Simulation summary

[GFN1-xTB (tight binding)] delta′-dititanium nitride, +1.5% biaxial strain in the (001) plane, other dimensions held: strain energy = 7.937 meV/atom, average in-plane stress (tensile positive) = 6.054 GPa
[rev-vdW-DF2] BePbSTe [R3m], -2.4% uniaxial strain along [11-20]: cell volume per atom = 23 A^3/atom
[rVV10] rhombohedral Sb₂Se₂Te [R3̄m]: elastic stiffness coefficient c44 = 27.22 GPa
[DFT-PBEsol] rhombohedral Cu₂O (red copper oxide) [R3̄m], -1.2% uniaxial strain along [1-100]: strain energy = -0.021 meV/atom, σ_uniaxial (tensile > 0) = 0.029 GPa
[DFT-PBEsol] Sn3Si5 [P-43m], +2.4% uniaxial strain along [111] (remark: without LO-TO splitting): highest-frequency Γ mode without LO–TO splitting = 420 cm^-1
[DFT-PBEsol] SiGe [Imm2], -2.25% biaxial strain in the (100) plane: maximum first-shell Ge–neighbour separation r_max = 2.423 Å, lattice strain perpendicular to the (100) planes = 1.270 %
[DFT (LDA)] cubic MnCu₃KS₄ [P4̄3m] (remark: doubtful: it includes the strain energy of another functional's geometry): ΔHf = -0.5 eV per atom
[DFT-r2SCAN] orthorhombic Ca₄PSbO [Amm2], Amm2 order with 67% unlike pairs (remark: doubtful: it includes the strain energy of another functional's geometry): ΔHf = -1.9 eV per atom
[PBE+rVV10L] trigonal ordered Ta₀.₂₅Nb₀.₇₅S₂ [P3m1], on the lattice of TaNb3Se8 (remark: doubtful): electronic density of states near the Fermi level (within about 0.4 eV) = 0.703 states/eV per atom
[PW91] tetragonal Ni₂CoGe₆ [I4/mmm]: ΔHf = -0.2 eV per atom
[MACE-MPA-0 (machine-learned potential)] trigonal Al₃NP₂ [P3m1]: cell volume per atom = 17 A^3/atom
[WC] tetragonal CuZrTa [I4mm]: calculated energy gap = 0.0 eV
[DFT-PBEsol] orthorhombic BiPb₁₁ [Pmm2], -1.6% uniaxial strain along [001]: D_calc = 11.64 g/cm3
[DFT-PBEsol] rhombohedral ScInO₃ [R3̄]: D_calc = 5.667 g/cm3, average nearest-neighbor distance ⟨dNN⟩ = 2.075 Å, a-axis lattice constant = 5.418 Å, c lattice constant = 14.37 Å, avg. NN distance at the Sc site (6 neighbors) = 2.124 Å
[DFT-PBEsol] tetragonal ordered ZnS₀.₅Se₀.₅ [P4̄m2], +2.25% biaxial strain in the (001) plane, other dimensions held: strain energy = 8.216 meV/atom, average in-plane stress (tensile positive) = 3.200 GPa
[DFT-r2SCAN] monoclinic ordered NiSn₀.₇₅Si₀.₂₅ [Pm], +3% biaxial strain in the (010) plane: a-axis lattice constant = 5.916 Å, b lattice parameter = 3.453 Å, c lattice constant = 6.185 Å, D_calc = 8.134 g/cm3, average nearest-neighbor distance ⟨dNN⟩ = 2.423 Å, minimum first-shell coordination distance d_min of Si = 2.248 Å